Calculated properties

Calculations on a bilayer of H-MoSTe (S-Mo-Te from the bottom) on WSe2 midway between AbA BaB and AbA CbC stacking (atomic planes listed from the bottom, A/B/C for anions, layers strained to share one in-plane unit cell) with HSE06-D3(BJ) on r2SCAN+rVV10 geometries (remark: not checked against measurements) yield a potential step (top vacuum minus bottom vacuum) of 1510.5 mV.